According to ωB97X-D3(BJ), the transition state of the gas-phase ligand exchange MoO2Br2 + Zn(C2H5)2 → MoO2(C2H5)Br + Zn(C2H5)Br (singlet path) has a Zn-Br distance (forming bond) of 3.01 Å and a Mayer bond order of the forming Zn-Br bond of 0.06.
At the ωB97X-D3(BJ) level, gaseous ZnBr2 (name: zinc dibromide) shows a zinc–bromine distance (centre to ligand) of 2.219 Å and a Br-Zn-Br bond angle of 180 degrees.